Computed values

InMgBr<sub>3</sub> (Pnma, orthorhombic), neutral magnesium-site vacancy (VMg), supercell of 40 atoms; hybrid DFT (HSE06); calculated maximum bandgap in the neighbourhood of the Fermi energy 1.897 eV; calculated electronic gap between occupied and empty levels 1.897 eV
Ag<sub>4</sub>Y<sub>3</sub>Mg (P4/mmm, tetragonal); MS-PBEl; D(E) averaged from about 0.4 eV below to about 0.4 eV above E<sub>F</sub> 0.681 states/eV per atom
BaNbRhAs2 (I-4m2), (100) surface, 8.2 Å film; WC; D(E) averaged from about 0.2 eV below to about 0.2 eV above E<sub>F</sub> 0.730 states/eV per atom
LaSrSi<sub>4</sub> (I-4m2, tetragonal), neutral native strontium interstitial (Sr<sub>i</sub>), 30-atom supercell, elemental reference states; MACE-MPA-0 (machine-learned potential); energy of formation 4.52 eV